Computed values

crystal; space group; system; method; remark; result; lab value
Hf2AlN; R-3m; -; r2SCAN+SOC; -; electronic density of states near the Fermi level (within about 0.4 eV) 0.332 states/eV per atom; -
La3B2N4; Immm; (100)-oriented surface, 7.2 Å thin film; r2SCAN; -; "mean nearest-neighbour (NN) spacing 1.781 Å; height difference between the highest and lowest nuclei in the film 5.724 Å; separation of the closest pair of atoms 1.463 Å"; -
B20 RuGe; P2_13; S_{Ge}, substitution level 1/16; r2SCAN; -; "a 4.864 Å; average bond length at the dopant site (13 nearest neighbors) 2.806 Å; per-atom volume change ΔV/V_0 0.622 %"; -
Ti5Nb2Au; I4/mmm; neutral Ti vacancy (next to 8 Ti), 32-atom cell, from the pure elements; HSE06; doubtful: it includes the strain energy of another functional's geometry; E_form 1.42 eV; -
IrRhAu4Zn10; Cmmm; -; LDA; -; calculated bandgap energy 0.00 eV; -
ordered Sc3In0.25Al0.75; P4/mmm; Cd_{Al} (site 2 of 2), substitution level 1/6; r2SCAN; -; electronic density of states near the Fermi level (within about 0.4 eV) 1.315 states/eV per atom; -
Sr2Rh3PdGe4; P-4m2; V_{Ge}^{0} (site 2 of 3), 30-atom cell, μ_i = μ_i(pure element); HSE06; doubtful: it includes the strain energy of another functional's geometry; E_form 1.63 eV; -
YSc2In2N5; I4/mmm; (110)-oriented surface, 9.3 Å thin film; PET-OMAD-S (machine-learned potential); -; surface energy σ 0.95 J m-2; -
Ca2Hf3O8; C2/m; (110)-oriented surface, 10.9 Å thin film; r2SCAN; -; valence band maximum below the vacuum level 6.19 eV; -
CaYS2; P6_3/mmc; (11-20)-oriented surface, 5.8 Å thin film; LDA; doubtful: it includes the strain energy of another functional's geometry; surface energy σ 1.21 J m-2; -
InGa6As7; Imm2; Ge_{Ga} (site 2 of 3), substitution level 1/12; r2SCAN; -; "a 4.076 Å; b 28.47 Å; c lattice constant 5.742 Å; average bond length at the dopant site (4 nearest neighbors) 2.508 Å; per-atom volume change ΔV/V_0 1.278 %"; -
Zr4CoPd; P4/mcc; (101)-oriented surface, 6.2 Å thin film; LDA; -; electronic density of states near the Fermi level (within about 0.2 eV) 1.158 states/eV per atom; -
Be6NiZn; R-3m; (11-20) surface, 7.3 Å film; HSE06; doubtful: it includes the strain energy of another functional's geometry; surface energy σ 1.76 J m-2; -
ScAuAg; P4/nmm; (100)-oriented surface, 7.0 Å thin film; PET-OMat-S (machine-learned potential); -; surface energy σ 1.41 J m-2; -
VPt3; Pm-3m; -; HSE06; -; "electronic density of states near the Fermi level (within about 0.4 eV) 0.462 states/eV per atom; spin polarisation near the Fermi level 33.79 %; maximum local spin moment 1.907 μ_B"; VPt3 (phase not stated): ordered moment 1 μB (for V, 1.7 K, atomically ordered)
CrB-type niobium monoboride; -; -; r2SCAN; -; electronic density of states near the Fermi level (within about 0.4 eV) 0.233 states/eV per atom; -
silver indium ditelluride; I-42d; W_{In}, substitution level 1/8; r2SCAN; -; "a 6.502 Å; c lattice constant 12.78 Å; average bond length at the dopant site (4 nearest neighbors) 2.622 Å; per-atom volume change ΔV/V_0 -0.989 %"; -
Na2H2Ni3P2O10; P-1; -; PBEsol; doubtful: it relaxed to a cell whose proportions differ from the given one's by over 8%; maximum local spin moment 1.591 μ_B; -
NbRh2Al; P4/mmm; (110)-oriented surface, 6.1 Å thin film; HSE06; -; electronic density of states near the Fermi level (within about 0.2 eV) 0.425 states/eV per atom; -
BaScCuSe3; P2_1/m; -; PBEsol; doubtful; conduction-band effective mass 0.50 m₀; -
Ta2W2O11; R-3m; -; rVV10; -; conduction-band effective mass 0.71 m₀; -
Ba6IrO2; C2/m; La_{Ba} (next to 3 O), substitution level 1/18; r2SCAN+SOC; -; electronic density of states near the Fermi level (within about 0.4 eV) 0.684 states/eV per atom; -
Pd12AuIn3; P4/mmm; V_{In}^{0} (site 1 of 2), 32-atom simulation cell; r2SCAN+SOC; -; electronic density of states near the Fermi level (within about 0.4 eV) 0.854 states/eV per atom; -
strontium monoxide; P6_3/mmc; (10-11)-oriented surface, 9.0 Å thin film; rMS-RPBEl; -; valence band maximum below the vacuum level 4.18 eV; -